Calculated properties

Calculations on a surface W atom (bonded to 10 W, and to F and W of the adsorbate; level with the adsorbate-free surface's top heavy atom; one of 2 alike) beside the adsorbed product of the step WF6 → WF5* + F* on clean W(110) (at a coverage of 0.88/nm²) with r²SCAN+rVV10 (remark: the product may have lower forms) yield a shortest W–W bond of 2.68 Å, a length of the longest tungsten–tungsten bond of 3.39 Å, a distance from surface W to the bonded F atom of the adsorbate of 2.21 Å and a bond length from surface W to adsorbate W of 2.65 Å.